WC predicts that the magnesium zinc selenide MgZnSe2 [P3m1] has a hole mass (harmonic mean over directions) of 0.339 m_e.
revPBE+D3(BJ) gives zinc-blende ZnS [F-43m] (-0.8% isotropic strain within the (001) plane) a hole mass (harmonic mean over directions) of 0.377 m_e. Measurements on unstrained ZnS (zincblende, F-43m) find a hole mass of 0.59 m_e (300 K).
DFT (LDA) predicts that the strontium magnesium nitride SrMg2N2 [P-3m1] (+1.6% isotropic strain within the (0001) plane) has a hole mass (harmonic mean over directions) of 0.433 m_e, an energy relative to the unstrained cell of 4.904 meV/atom and a mean in-plane stress, positive in tension of 3.535 GPa.
BLYP predicts that NaSbF6 [Fm-3m] (+3% uniaxial strain along [111]) (remark: doubtful) has a hole mass (harmonic mean over directions) of 4.750 m_e.
DFT (LDA) predicts that GaB2N2P [I-4m2] has a hole mass (harmonic mean over directions) of 0.333 m_e, a shear modulus (Hill average) of 171.7 GPa, a Young's modulus (Hill average) of 410.7 GPa, an elastic constant C11 of 470.3 GPa and an elastic constant C12 of 41.70 GPa.
DFT-PBE gives tetragonal rutile tin dioxide (at 6 GPa) a hole mass (harmonic mean over directions) of 1.295 m_e.
DFT-PBEsol gives Ga2AlPAs2 [I-4m2] a hole mass (harmonic mean over directions) of 0.171 m_e, a shear modulus (Hill average) of 44.63 GPa, a Young's modulus (Hill average) of 111.7 GPa, an elastic constant C11 of 142.9 GPa and an elastic constant C12 of 27.37 GPa.
revTPSS gives GaAl2N3 [I4/mmm] (+3% uniaxial strain along [100]) (remark: doubtful) a hole mass (harmonic mean over directions) of 0.528 m_e.
DFT-PBEsol gives rhombohedral potassium niobate [R3m] (at 2 GPa) (remark: doubtful) a hole mass (harmonic mean over directions) of 1.455 m_e.
DFT-r2SCAN predicts that the magnesium zinc oxide Mg3ZnO4 [Pm-3m] (-3% isotropic strain within the (001) plane) (remark: doubtful) has a hole mass (harmonic mean over directions) of 0.846 m_e.
DFT (LDA) predicts that calcium cyanamide [R-3m] has a hole mass (harmonic mean over directions) of 0.763 m_e.
DFT-PBEsol gives antifluorite sodium telluride (at 4 GPa) (remark: doubtful) a hole mass (harmonic mean over directions) of 0.600 m_e.